Computed values

DD-PBE0 on HSE06 geometries gives the Cl-S pair ($\mathrm{Cl_{i}}$–$\mathrm{S_{Si}}$) in diamond cubic silicon (charge 0, spin 1/2, about Cs symmetry, nucleus: Cl with 1 Si at 2.09 Å, part of the defect, 2.76 Å from the atom with the most spin) (remark: the isotropic part lacks core polarization) an isotropic part of the ³⁵Cl hyperfine interaction of 73.2 MHz and an anisotropic ³⁵Cl hyperfine parameter b (A∥ = a + 2b) of -1.39 MHz.
RPBE-D3//r2SCAN+rVV10 predicts that GaMe3 adsorbed on fluorinated wurtzite ZnO(10-10), with 11.9 F per nm² (molecular adsorbate, areal density 0.75 nm⁻²) (remark: not checked against measurements; partly dissociated, with a bond stretched by over 18%; the surface is metastable, as it has a lower form; at best metastable, as a reacted form is lower in r2SCAN+rVV10; a bond of the surface opens) has an adsorption energy E$_{ads}$ (negative = exothermic) of -0.88 eV.
r2SCAN-D4//rev-vdW-DF2 predicts that the sublimation 1/2 Sn2(OiPr)2Cl2(s) → SnC3ClH7O(g) (molecular crystal, space group P21/c, 2 formula units per primitive cell) (remark: the same calculation in rev-vdW-DF2 missed its lab check on differences between like compounds; the molecule's bonding changes as it leaves the crystal) has an E$_{sub}$ (no ZPE or thermal corrections) of 151.6 kJ mol⁻¹ and a ΔH$_{subl}$ at T = 298 K of 146.6 kJ mol⁻¹.
r2SCAN on r2SCAN+rVV10 geometries predicts that one Ar atom in fluorinated silicate glass (SiOF) containing 7 at.% F (Si$_{36}$F$_{8}$O$_{68}$ cell) (lowest-energy solute site in one amorphous cell, centred 3.35 Å from the nearest atom of the solute-free host, minimum solute–host separation r(Ar–O) = 3.36 Å) (remark: not checked against measurements; the glass is a bond-switching model) has a solution energy E$_{sol}$ (gas-phase reference, negative = bound) of -0.09 eV.